{"formula": "Sn in place of one Si atom 6.1 Å below the Si-terminated CoSi2(111) surface", "xc": "RPBE on rescaled rev-vdW-DF2 geometries", "remark": "the same calculation in rev-vdW-DF2 missed its lab check on pure metals; the thin clean slab is slightly more stable with its upper planes slid", "Sn-for-Si substitution energy vs. α-Sn(s) and Si(s) [eV]": 1.80}
{"formula": "Ni substituting for one W atom at a depth of 3.1 Å in Si-terminated tetragonal WSi2(112)", "xc": "RPBE on rescaled rev-vdW-DF2 geometries", "remark": "the same calculation in rev-vdW-DF2 missed its lab check on pure metals", "E_f(Ni_W) referenced to solid W and FM bulk Ni [eV]": 0.77, "segregation energy E_seg with respect to the same type of site at a depth of 5.1 Å (negative if this site is favoured) [eV]": -0.53}
{"formula": "W in place of one Ru atom 2.1 Å below the Ru(0001) surface", "xc": "r2SCAN+rVV10 on rescaled rev-vdW-DF2 geometries", "remark": "the same calculation in rev-vdW-DF2 missed its lab check on pure metals", "E_sub (W replacing Ru, solid W and Ru as references) [eV]": -0.61, "segregation energy E_seg with respect to the same type of site at a depth of 4.2 Å (negative if this site is favoured) [eV]": -0.46}
{"formula": "Nb-doped Mo(110) (one substitutional dopant, site 4.4 Å below the surface)", "xc": "r2SCAN+rVV10 on rescaled rev-vdW-DF2 geometries", "remark": "the same calculation in rev-vdW-DF2 missed its lab check on pure metals", "E_sub (Nb replacing Mo, solid Nb and Mo as references) [eV]": -0.43}
{"formula": "C in place of one Rh atom in the top plane of the Rh(100) surface", "case": "C relaxes off the site", "xc": "rev-vdW-DF2", "remark": "this method missed its lab check on pure metals", "substitution energy of C for Rh (C referenced to gas-phase CH4 minus 2 H2, Rh to solid Rh) [eV]": 1.60, "segregation energy E_seg with respect to the same type of site at a depth of 3.7 Å (negative if this site is favoured) [eV]": -1.97}
{"formula": "Ni-site Ir in amorphous Ni50Zr50", "case": "mean over sites", "xc": "PBEsol on r2SCAN geometries", "remark": "not checked against measurements; a learned potential made the glass; only 2 sites gave a value", "substitution energy relative to bulk Ir and bulk Ni [eV]": -0.87}
{"formula": "substitutional Mo atom in the topmost atomic layer of the stepped Ir(211) surface", "xc": "BEEF-vdW on rescaled rev-vdW-DF2 geometries", "remark": "the same calculation in rev-vdW-DF2 missed its lab check on pure metals", "E_sub (Mo replacing Ir, solid Mo and Ir as references) [eV]": -0.44, "segregation energy E_seg with respect to the same type of site at a depth of 4.6 Å (negative if this site is favoured) [eV]": 0.62}
{"formula": "one H-for-Si substitution 1.4 Å deep in NiSi2(111) with Si termination", "case": "H sits at the side of the vacancy, whose formation is included", "xc": "r2SCAN+rVV10 on rescaled rev-vdW-DF2 geometries", "remark": "the same calculation in rev-vdW-DF2 missed its lab check on pure metals", "substitution energy (H taken from gaseous ½ H2, Si returned to solid Si) [eV]": 1.55, "segregation energy E_seg with respect to the same type of site at a depth of 4.6 Å (negative if this site is favoured) [eV]": 0.48}
{"formula": "single Cu-for-Nb substitution 4.1 Å under the terminating Si plane of NbSi2(10-12)", "xc": "r2SCAN+rVV10 on rescaled rev-vdW-DF2 geometries", "remark": "the same calculation in rev-vdW-DF2 missed its lab check on pure metals", "E_sub (Cu replacing Nb, solid Cu and Nb as references) [eV]": 3.64}
{"formula": "Si in place of one Al atom 4.1 Å below the Al/Co-terminated CoAl(110) surface", "xc": "r2SCAN+rVV10 on rescaled rev-vdW-DF2 geometries", "remark": "the same calculation in rev-vdW-DF2 missed its lab check on pure metals; the slab may have a lower magnetic state", "E_sub (Si replacing Al, solid Si and Al as references) [eV]": -0.05}
{"formula": "N_Ni in NiSi(111) (Ni/Si-terminated, site depth 0.5 Å)", "case": "axes b < a < c, N relaxes off the site", "xc": "rev-vdW-DF2", "remark": "this method missed its lab check on pure metals", "incorporation energy of N in place of Ni (N supplied by gaseous NH3 minus 3/2 H2, removed atom added to the ferromagnetic Ni crystal) [eV]": 0.70, "segregation energy E_seg with respect to the same type of site at a depth of 4.0 Å (negative if this site is favoured) [eV]": -1.59}
{"formula": "Mo substituting for one Si atom in the outermost atomic layer of Si-terminated ZrSi2(021)", "case": "axes c < a < b", "xc": "rev-vdW-DF2", "remark": "this method missed its lab check on pure metals", "E_sub (Mo replacing Si, solid Mo and Si as references) [eV]": 2.73, "segregation energy E_seg with respect to the same type of site at a depth of 5.6 Å (negative if this site is favoured) [eV]": 0.66}
{"formula": "single Zn-for-Pt substitution 1.0 Å under the terminating Si plane of PtSi(011)", "case": "axes b < a < c, Zn relaxes off the site", "xc": "r2SCAN+rVV10 on rescaled rev-vdW-DF2 geometries", "remark": "the same calculation in rev-vdW-DF2 missed its lab check on pure metals", "E_sub (Zn replacing Pt, solid Zn and Pt as references) [eV]": 1.57, "segregation energy E_seg with respect to the same type of site at a depth of 4.0 Å (negative if this site is favoured) [eV]": -0.66}
{"formula": "single Hf-for-Ni substitution 0.2 Å under the mixed Al–Ni termination of NiAl(110)", "xc": "r2SCAN+rVV10 on rescaled rev-vdW-DF2 geometries", "remark": "the same calculation in rev-vdW-DF2 missed its lab check on pure metals; run without spin, though it may be magnetic", "Hf-for-Ni substitutional energy E_subst (reference states: pure solid Hf, pure ferromagnetic solid Ni) [eV]": 1.31, "segregation energy E_seg with respect to the same type of site at a depth of 4.2 Å (negative if this site is favoured) [eV]": -1.40}
{"formula": "S in place of one Al atom in the top plane of the Al/Rh-terminated RhAl(110) surface", "case": "S relaxes off the site", "xc": "BEEF-vdW on rescaled rev-vdW-DF2 geometries", "remark": "the same calculation in rev-vdW-DF2 missed its lab check on pure metals", "reaction energy for substituting S for Al, consuming H2S(g) and releasing H2(g) and Al(s) [eV]": 0.95, "segregation energy E_seg with respect to the same type of site at a depth of 4.3 Å (negative if this site is favoured) [eV]": -2.98}
{"formula": "Ge substituting for one Sc atom in the outermost atomic layer of Sc-terminated ScSi(010)", "case": "axes c < a < b", "xc": "rev-vdW-DF2", "remark": "this method missed its lab check on pure metals; run without spin, though it may be magnetic", "E_sub (Ge replacing Sc, solid Ge and Sc as references) [eV]": 1.94}
{"formula": "Ru in place of one N atom in the top plane of the N-terminated ε-TaN(10-11) surface", "xc": "BEEF-vdW on rescaled rev-vdW-DF2 geometries", "remark": "the same calculation in rev-vdW-DF2 missed its lab check on pure metals", "substitution energy (Ru taken from solid Ru, N returned to gaseous NH3 minus 3/2 H2) [eV]": 1.99, "segregation energy E_seg with respect to the same type of site at a depth of 4.8 Å (negative if this site is favoured) [eV]": -4.57}
{"formula": "single Pt-for-Ta substitution 0.8 Å under the terminating Si plane of TaSi2(10-12)", "xc": "rev-vdW-DF2", "remark": "this method missed its lab check on pure metals", "E_sub (Pt replacing Ta, solid Pt and Ta as references) [eV]": 0.12, "segregation energy E_seg with respect to the same type of site at a depth of 4.2 Å (negative if this site is favoured) [eV]": -1.51}
{"formula": "Si_Al in RuAl(110) (Al/Ru-terminated, site depth 2.1 Å)", "xc": "rev-vdW-DF2", "remark": "this method missed its lab check on pure metals", "E_sub (Si replacing Al, solid Si and Al as references) [eV]": -0.36, "segregation energy E_seg with respect to the same type of site at a depth of 4.2 Å (negative if this site is favoured) [eV]": 0.00}
{"formula": "Zr-site Al in amorphous Ru50Zr50", "case": "mean over sites", "xc": "DFT (r2SCAN)", "remark": "not checked against measurements; a learned potential made the glass; only 1 site gave a value", "substitution energy relative to bulk Al and bulk Zr [eV]": 0.36}
{"formula": "Hf_Co in CoSi(100) (Co/Si-terminated, site depth 3.0 Å)", "xc": "RPBE on rescaled rev-vdW-DF2 geometries", "remark": "the same calculation in rev-vdW-DF2 missed its lab check on pure metals; the clean slab may be magnetic", "Hf-for-Co substitutional energy E_subst (reference states: pure solid Hf, pure ferromagnetic solid Co) [eV]": 1.62}
{"formula": "Zn-doped W(110) (one substitutional dopant, site 4.4 Å below the surface)", "xc": "RPBE on rescaled rev-vdW-DF2 geometries", "remark": "the same calculation in rev-vdW-DF2 missed its lab check on pure metals", "E_sub (Zn replacing W, solid Zn and W as references) [eV]": 1.16}
{"formula": "Ti-site Mg in amorphous Ti42Si8N50", "case": "mean over sites", "xc": "DFT (r2SCAN)", "remark": "not checked against measurements; a learned potential made the glass", "substitution energy relative to bulk Mg and bulk Ti [eV]": 1.11}
{"formula": "Si in place of one Al atom 1.1 Å below the Al-terminated Al3Ti(110) surface", "xc": "RPBE on rescaled rev-vdW-DF2 geometries", "remark": "the same calculation in rev-vdW-DF2 missed its lab check on pure metals", "E_sub (Si replacing Al, solid Si and Al as references) [eV]": -0.14, "segregation energy E_seg with respect to the same type of site at a depth of 4.0 Å (negative if this site is favoured) [eV]": 0.13}